Simulation summary

hexagonal Zr6Al2P (P-62m), (10-10) surface, 6.5-Å-thick slab by GGA-PBEsol => surface formation energy 2.01 J m-2